r2SCAN+rVV10 predicts that Immm Rb2PtS2(001) on Fm-3m NaCl(100) has a work of separation per unit area of 0.264 J m-2, a shortest nearest-neighbour distance across the interface of 2.86 Å and an interface dipole of -1.26 eV.
r2SCAN+rVV10 predicts that Ta2Si(112)/Sb2Te3(0001) (remark: this method failed a lab check: work of separation) has a work of separation per unit area of 2.01 J m-2.
r2SCAN+rVV10 predicts that WC(10-10)/ScAl3(100) has a work of separation per unit area of 4.30 J m-2, a shortest nearest-neighbour distance across the interface of 2.14 Å and a work function of the film minus that of the substrate of 1.04 eV.
r2SCAN+rVV10 predicts that Bi2GeO5(100)/MgGeN2(010) has a work of separation per unit area of 2.59 J m-2, a shortest nearest-neighbour distance across the interface of 1.84 Å and an interface dipole of -1.17 eV.
r2SCAN+rVV10 gives I-42d CuAlTe2(110) on P63/mmc WSe2(0001) a work of separation per unit area of 0.215 J m-2, a shortest nearest-neighbour distance across the interface of 3.58 Å and an interface dipole of -0.0685 eV.
r2SCAN+rVV10 predicts that HoRh(100)/NiSi(011), coincidence cell 2 has a work of separation per unit area of 4.03 J m-2, a shortest nearest-neighbour distance across the interface of 2.37 Å and a work function of the film minus that of the substrate of -0.568 eV.
r2SCAN+rVV10 predicts that BAs(110)/BaSnO3(110) has a work of separation per unit area of 2.22 J m-2, a shortest nearest-neighbour distance across the interface of 1.40 Å and an interface dipole of 0.400 eV.
r2SCAN+rVV10 predicts that PtS2(0001)/MgO(100) has a work of separation per unit area of 0.458 J m-2, a shortest nearest-neighbour distance across the interface of 2.85 Å and an interface dipole of 0.220 eV.
r2SCAN+rVV10 predicts that LiZnN(110)/tetragonal GeO2(100) has a work of separation per unit area of 0.622 J m-2, a shortest nearest-neighbour distance across the interface of 1.86 Å and an interface dipole of -1.43 eV.
r2SCAN+rVV10 predicts that Cmcm TiSi2(021) on Pbca ZnAs(100) (remark: this method failed a lab check: work of separation) has a work of separation per unit area of 1.21 J m-2.
r2SCAN+rVV10 gives NbSi2(0001)/Rb2SnCl6(111) (remark: this method failed a lab check: work of separation) a work of separation per unit area of 1.03 J m-2.
r2SCAN+rVV10 gives Rb2PtCl6(110)/GaAs(110) a work of separation per unit area of 0.350 J m-2, a shortest nearest-neighbour distance across the interface of 2.23 Å and an interface dipole of 1.18 eV.
r2SCAN+rVV10 gives hexagonal YSi2(10-10)/AgGaS2(110), coincidence cell 3 (remark: this method failed a lab check: work of separation) a work of separation per unit area of 0.866 J m-2.
r2SCAN+rVV10 gives R-3m RbSmS2(10-11) on R-3m Sb2Te3(0001), fit 2 a work of separation per unit area of 0.205 J m-2, a shortest nearest-neighbour distance across the interface of 3.42 Å and an interface dipole of -0.709 eV.
r2SCAN+rVV10 predicts that Ir(001) on CaO(001) (rock salt structure) (remark: this method failed a lab check: a work of adhesion's change between two substrates) has an interface separation energy of 1.25 J m-2, a work of adhesion W_ad (at most 2γ_metal) of 1.25 J m-2 and an angle of contact of 130 degrees.
r2SCAN+rVV10 gives DyCl3(010)/AlSb(111)B a work of separation per unit area of 0.149 J m-2, a shortest nearest-neighbour distance across the interface of 3.61 Å and an interface dipole of -0.0933 eV.